Calculated properties

When HfTaWC in P-6m2 is calculated with MACE-MPA-0 (machine-learned potential), the average volume per atom is 15.1 Å³ per atom. When ordered Cd₀.₅Zn₀.₅Te in P3m1 is calculated with GGA-PBE, the average volume per atom is 32.8 Å³ per atom. When As₂AlB₃N₆ in P3m1 (at 2 GPa) is calculated with PBE+D3(BJ), the average volume per atom is 10.4 Å³ per atom. When TaVS5 in Cmcm (at 6 GPa) is calculated with GGA-PBEsol, the average volume per atom is 22.0 Å³ per atom. We ran GFN1-xTB (tight binding) on GeSi2 in P3m1 (-1% uniaxial strain along [0001]) and found that its average volume per atom is 22.6 Å³ per atom. When Si₃GeN₄SeO in P1 (P1 order with 46% unlike pairs) is calculated with GGA-PBEsol, the average volume per atom is 13.1 Å³ per atom. We ran PET-MAD-S 1.6 (machine-learned potential) on ordered Ga₀.₂Al₀.₈Sb in Imm2 (+1% uniaxial strain along [010]) and found that its average volume per atom is 29.6 Å³ per atom. We ran SevenNet-l3i5 (machine-learned potential) on TiIr3O8 in C2/m and found that its average volume per atom is 11.0 Å³ per atom.